With r2SCAN+U, we obtain for MnVO$_{5}$P (space group C2/c, monoclinic) a formation energy of -2.46 eV per atom.
With r2SCAN+U, we obtain for Mn2O(PO4) (space group C2/c) a largest altermagnetic splitting of 0.29 eV, a mean altermagnetic splitting of 0.068 eV and a lead of the best altermagnetic order over the best other of 0.0 meV per magnetic atom.
Calculations on spinel Al$_{2}$CdS$_{4}$ with r2SCAN yield a density of 3.58 g/cm³ and a cohesive energy of 4.01 eV/atom. Experiment gives it a density of 3.65 g/cm³ (spinel, high-pressure phase, made at 4.5 GPa and 400 C, X-ray density).
With r2SCAN+rVV10, we obtain for copper iron tin sulfide (Cu$_{2}$FeSnS$_{4}$) (space group I-42m, tetragonal) a density of 4.59 g/cm³, an energy above competing phases of 24 meV/atom and a cohesive energy of 4.09 eV/atom. Experiment gives Cu2FeSnS4 (I-42m) a density of 4.4 g/cm³ (stannite).